Simulation summary

When CeO2 [Fm-3m] (CaF2 prototype, tensile axis ∥ [100], all other σij = 0) is calculated with r2SCAN meta-GGA (remark: run without spin, though a magnetic state lies lower at the highest stress; past the first instability in r2SCAN), the shortest O-O distance (among the unstrained crystal's neighbours, at the highest stress) is 2.65 Å, the longest O-O distance (among the unstrained crystal's neighbours, at the highest stress) is 4.01 Å, the shortest Ce-O distance (among the unstrained crystal's neighbours, at the highest stress) is 2.74 Å and the longest Ce-O distance (among the unstrained crystal's neighbours, at the highest stress) is 2.74 Å.